First-principles data

At the r2SCAN+rVV10 level, the TiN/o-HfO₂/TiN stack in short circuit ((001)-oriented Pca2_1 film, Ti-terminated (111) electrodes) (8 cation planes thick, rock-salt TiN strained to fit the film, abrupt single-domain model, polarization counted from cubic fluorite, with 1/2 F added for each outermost cation at its top interface, polarized toward the top interface, at the interface that the polarization points away from) (remark: not checked against measurements) shows a N_contacts/A for O(film)–Ti(electrode) of 22.9 per nm², a length of the shortest contact between oxygen in the film and titanium in the electrode of 2.07 Å, an average O(film)–Ti(electrode) contact distance of 2.16 Å, a N_contacts/A for Hf(film)–Ti(electrode) of 26.7 per nm², a length of the shortest contact between hafnium in the film and titanium in the electrode of 2.91 Å and an average Hf(film)–Ti(electrode) contact distance of 3.42 Å.